Calculated properties

r2SCAN+D3(BJ) gives YIn₂BiTe₆ in Cm a volume of 33.7 Å^3/atom.
r²SCAN predicts that NiPtMo₄ in P2/m has a volume of 14.7 Å^3/atom.
rigid-ion Morse (force field) predicts that BaSr3Zr4O12 in P-42m (+1% biaxial strain in the (001) plane) has a volume of 14.6 Å^3/atom.
PET-OMat-S (machine-learned potential) gives Ag₂Pd₃ in P4/mmm (+1% biaxial strain in the (001) plane) a volume of 16.3 Å^3/atom.
GGA-PBEsol gives Al₃Ni₃MoNb in Pmm2 a volume of 13.2 Å^3/atom.
PET-OMat-S (machine-learned potential) predicts that LaScRh2Te2 in P-4m2 has a volume of 23.4 Å^3/atom.
AM05 gives Ge₄SSeTe₂ in C2/m a volume of 23.4 Å^3/atom.
r²SCAN predicts that GaNi₆Ta in P4/mmm has a volume of 11.5 Å^3/atom.
MACE-MPA-0 (machine-learned potential) gives RbIrBiO6 in P312 a volume of 19.3 Å^3/atom.
GGA-PBEsol predicts that RuMnScGe₂ in I4̄m2 has a volume of 16.0 Å^3/atom.
MACE-MPA-0 (machine-learned potential) gives Hg₂Ge₂Sb₃P in C2 a volume of 29.9 Å^3/atom.
GGA-PBEsol gives Ag2Sn2SiGeSe8 in C2 (-1% biaxial strain in the (010) plane) a volume of 27.9 Å^3/atom.
HSE06 gives FrKScAgCl6 in F-43m a volume of 29.0 Å^3/atom.
HSE06 predicts that Nb2AlN in P63/mmc (-1.2% biaxial strain in the (10-10) plane) has a volume of 13.6 Å^3/atom.
GGA-PBEsol predicts that Zn₃PbSe₂Te₂ in Pmm2 has a volume of 28.7 Å^3/atom.
rigid-ion Morse (force field) predicts that SnSiO₄ in Cc (remark: doubtful: it relaxed to a cell whose proportions differ from the given one's by over 8%) has a volume of 16.5 Å^3/atom.